compound, case, theory, remark, "ΔG(TS6, Ge–N cleavage) vs. separated reactants at 25 °C [kJ mol⁻¹]"
attack of H2O2 on the oxidized germanium nitride surface model GeF3-NHGe(OH)3 in water that cleaves Ge–N and leaves O–O intact, "3 extra explicit H2O, [etchant] = 1 M, associative pathway", LC-ωPBE-D3(BJ)/SMD//B3LYP-D4, "this method missed its lab check; no saddle was found, so a constrained structure stands in for it", 9.3